DFT results

Q: What does r²SCAN give for hexagonal SiPdGe in P6̄2m, No. 189?
A: The electronic density of states near the Fermi level (within about 0.2 eV) is 0.450 states/eV per atom.